Calculated properties

| crystal | symmetry | theory | result |
|---|---|---|---|
| FeRh2Ga | P4/mmm, No. 123 | GGA-PBEsol | lowest Γ-point phonon frequency excluding acoustic modes (imaginary reported as negative) 137.4 cm^-1 |
| Fr3KBr4 | Cmmm, No. 65 | HSE | longest K bond length in the first coordination shell 3.525 Å |
| Ag2ScSbSe4 | Cmme | GGA-PBEsol | electronic DOS in a window of about ±0.4 eV centered on the Fermi energy 0.160 states/eV per atom |
| HfZr2Pt4Bi4 | C2, No. 5 | MACE-MPA-0+D3(BJ) (machine-learned potential) | ΔE relative to the I-42m configuration 7.805 meV atom⁻¹ |